Computed values

With PBEsol, Reuss's bound at 300 K, we obtain for orthorhombic Y₂Ru₃Si₅ (space group Ibam) a Reuss-averaged bulk modulus at room temperature (PBEsol) of 163.9 GPa.
With r²SCAN, we obtain for PuCo6Ni6B6 (space group R-3m) a mass density of 9.04 g/cm^3, a formation energy ΔEcp relative to the most competing phases of 7 meV per atom, a cohesion energy of 5.38 eV atom⁻¹ and a density of states at the Fermi level of 0.65 per eV per atom.
Calculations on tetragonal Li₅MgSn₂ (space group I4̄2d) with r2SCAN, from the optical spectrum yield a free-carrier plasma frequency ωp of 4.39 eV.
Calculations on cubic K₂Na(BF₄)₃ (space group P2₁3) with r2SCAN+rVV10 (remark: without LO-TO splitting) yield a maximum zone-center phonon frequency (no LO-TO splitting) of 1153 cm^-1.
With r2SCAN+rVV10, we obtain for trigonal Ba(BF₄)F (space group P3) a static dielectric constant ε0 of 7.
With r2SCAN+rVV10, we obtain for CaPtBi (space group F-43m) a formation enthalpy of -0.8 eV atom⁻¹.
Calculations on rhombohedral RbPb₄Bi₃ (space group R3̄m) with r²SCAN yield an rms Fermi velocity of 5.66 10⁵ m/s and a ratio of the second-smallest to the smallest plasma frequency of 4.2.
Calculations on tetragonal NaAlSi₂O₆ (space group P4₃2₁2) with r²SCAN yield a static dielectric constant ε0 of 6. Experimentally, NaAlSi2O6 (jadeite, C2/c) has a static permittivity of 10 (298 K).
Calculations on trigonal Rb₂PtC₂ (space group P3̄m1) with r2SCAN+rVV10 yield a formation enthalpy of -0.1 eV atom⁻¹.
Calculations on orthorhombic K₂TeSe₂ (space group Immm) with r2SCAN, of the electrons alone, at long wavelengths yield a Δn of 1.567 and a n of 2.713.
With r²SCAN, we obtain for cubic LiPdSi (space group F4̄3m) a formation enthalpy of -0.3 eV atom⁻¹.
With HSE, we obtain for tetragonal CuAl₂AsSe₂ (space group I4̄m2) a V/N of 22 Å³ per atom.
With r2SCAN+rVV10, we obtain for cubic NaTlCl₂ (space group Fd3̄m) a formation enthalpy of -1.6 eV atom⁻¹.
Calculations on wolframite-type ScNbO₄ with r²SCAN yield a high-frequency relative permittivity of 4.98, a min. optical phonon freq. of 140 cm^-1, a highest phonon frequency at Γ with the non-analytical term correction of 851 cm^-1, a largest principal refractive index of 2.29 and a maximum principal value of the scandium Born effective charge tensor of 5.15 e.
With HSE, we obtain for rhombohedral MgGe₃Te₄ (space group R3m) a calculated minimum vertical gap between the valence and conduction bands of 0.95 eV.
With r2SCAN+U, we obtain for AlUO3 (space group Pm-3m) a V/N of 11 Å³ per atom.
Calculations on rhombohedral VBe₄C₃ (space group R3̄m) with r²SCAN yield a mass density of 3.52 g/cm^3, a formation energy ΔEcp relative to the most competing phases of 37 meV per atom, a cohesion energy of 5.67 eV atom⁻¹ and a density of states at the Fermi level of 0.15 per eV per atom.
With HSE, we obtain for Ruddlesden–Popper Li₂SrNb₂O₇ (space group Cmcm) a high-frequency relative permittivity of 4.33, a frequency of the lowest Γ-point optical mode of -92 cm^-1 and a highest phonon frequency at Γ with the non-analytical term correction of 906 cm^-1.
Calculations on tetragonal Mg₂Ir₄PdSiB₂ (space group P4/mbm) with a learned potential, Reuss's bound at 300 K, on a structure that the potential relaxed and DFT didn't yield a KR (300 K, MLIP) of 226.2 GPa.
With r2SCAN+rVV10, we obtain for orthorhombic K₂O₂ (space group Cmce) a formation enthalpy of -1.2 eV atom⁻¹. Measurements on it find a formation enthalpy of -495 kJ/mol (rhomb, 298 K).
With r²SCAN, we obtain for Se2Br3Cl3 (space group P-1) (element: Se) an average Se 3d5/2 screening shift of 0.34 eV.
With r2SCAN+rVV10, we obtain for tetragonal RbLiSe (space group P4/nmm) a static dielectric constant ε0 of 8.
Calculations on monoclinic Bi₂AsS₂ (space group C2/m) with HSE yield a calculated minimum vertical gap between the valence and conduction bands of 0.63 eV.
With HSE, we obtain for tetragonal KBF₄ (space group I4₁/amd) a calculated band gap of 10.3 eV.
Calculations on Ho5Mg3P5S2 (space group P3m1) with r²SCAN (remark: 4f moments left out) yield a magnetic moment of 0.0 μB per atom.
With HSE, we obtain for orthorhombic Ca₃Zr₂TiO₉ (space group Pnma) a calculated band gap of 3.9 eV.
Calculations on monoclinic K₂PdSe₄ (space group C2/m) (element: K) with a learned potential, harmonic, on a structure that the potential relaxed and DFT didn't yield a lowest Γ-point optical phonon frequency from a machine-learned potential (negative if imaginary) of 57 cm^-1, an ω_max(Γ) (MLIP, no LO-TO splitting) of 271 cm^-1, a lowest cell-doubling zone-boundary phonon frequency (MLIP, imaginary modes shown as negative) of 31 cm^-1, a frequency of the most unstable phonon mode with a machine-learned interatomic potential (negative, or 0 if all modes are stable) of 0 cm^-1, a highest phonon wavenumber calculated with a machine-learning force field of 272 cm^-1 and a mean phonon frequency ⟨ω⟩ (MLIP) of 132 cm^-1.
Calculations on Ti3PdN (space group I4/mcm) with r2SCAN+rVV10 yield a formation enthalpy of -1.2 eV atom⁻¹.
Calculations on tetragonal ZrTiN₂ (space group P4/mmm) with GGA-PBEsol yield an electrical resistivity of a square nanowire 8 nm wide at room temperature of 22.4 micro-ohm cm.
With GGA-PBEsol, we obtain for rhombohedral CaNH (space group R3m) a mass density of 2.78 g/cm^3.
With r2SCAN+rVV10, we obtain for orthorhombic KAuHg₂H₂ (space group Immm) a formation enthalpy of -0.1 eV atom⁻¹.
Calculations on Ag3NbSbO2(PO4)3 (space group Cc) with r²SCAN yield a mass density of 4.92 g/cm^3, a formation energy ΔEcp relative to the most competing phases of 46 meV per atom and a cohesion energy of 4.95 eV atom⁻¹.